## monoclinic TaNbMoWAs8 (Cm)
SCAN results
remark: doubtful: it includes the strain energy of another functional's geometry
energy of mixing ΔE_mix (reference states: TaNbW2As8 and TaNbMo2As8, both in space group Cm): -0.824 meV per atom